Calculated properties

Nb<sub>3</sub>CN<sub>2</sub> (P-3m1, No. 164) by DFT (PBEsol) => a 3.113 angstrom, c-axis lattice parameter 15.24 angstrom, mass per unit volume 8.271 g/cm^3, average distance from each atom to its closest neighbor 2.190 angstrom